Calculated properties

O vacancy with added 2 H near the interface of SiO2 on Si0.75Ge0.25(001) strained to Si, z = 0.3 Å into Si0.75Ge0.25, with z = 0 at interface 1 by TASK (remark: one site in one model; one charge is only metastable; the same calculation in HSE06 missed its lab check) => +2/0 CTL relative to the Si0.75Ge0.25 VBM -1.16 eV, +1/0 CTL relative to the Si0.75Ge0.25 VBM -2.64 eV